V<sub>2</sub>ZnCuO<sub>6</sub> [P-1]; r2SCAN+U; atomic volume 10.7 Å3/atom
Sc6Zr2S9 [P-31m]; r2SCAN+rVV10; average voltage vs. Li down to 0.05 V 0.23 V; specific capacity for lithium down to 0.05 V 651 mAh/g; volumetric change when discharged against lithium to a 0.05 V cut-off 94 %
CaFe2O4-type TiCrNaO<sub>4</sub>; r2SCAN+U; E<sub>f</sub> -2.73 eV per atom
Mg<sub>2</sub>BaTe<sub>3</sub> [Immm]; r²SCAN; theoretical minimum direct band gap 1.60 eV
Co<sub>4</sub>Mn<sub>2</sub>SiAs [I4<sub>1</sub>/amd]; r²SCAN; maximum atomic magnetic moment μ<sub>max</sub> 3.26 μ_B; μ_0M_s 1.42 T; absolute value of the spin polarization at E<sub>F</sub> 100 %; energy by which FM order is favored over the best competing order 313 meV per magnetic atom
NiZn<sub>3</sub>Te<sub>5</sub> [Pbam]; r2SCAN+rVV10 (remark: the magnetic order is undecided); magnetization M 0.04 μB per atom
Ga2CrO5 [P-1]; r2SCAN+U (remark: the magnetic order is undecided); maximum atomic magnetic moment μ<sub>max</sub> 1.74 μ_B; μ_0M_s 0.27 T; energy by which FM order is favored over the best competing order 0.0 meV per magnetic atom
NiLaB [P4/nmm]; r²SCAN (remark: the magnetic order is undecided); magnetization M 0.00 μB per atom
GaLa<sub>3</sub>P<sub>4</sub> [R3m]; r2SCAN+rVV10; theoretical minimum direct band gap 0.40 eV
MoBiS<sub>3</sub> [P6<sub>3</sub>mc]; r2SCAN+rVV10; ρ 6.32 g/cm3; energy relative to the most stable decomposition products 282 meV per atom; E<sub>coh</sub> per atom 4.02 eV per atom; density of states at the Fermi level 0.31 per eV per atom
lithium borocarbide [I4<sub>1</sub>md]; r²SCAN; shear modulus G 159 GPa; Young's modulus of elasticity 378 GPa
WAlLa<sub>2</sub>N<sub>5</sub> [P2<sub>1</sub>/c]; r²SCAN; ρ 6.75 g/cm3; energy relative to the most stable decomposition products 123 meV per atom; E<sub>coh</sub> per atom 6.15 eV per atom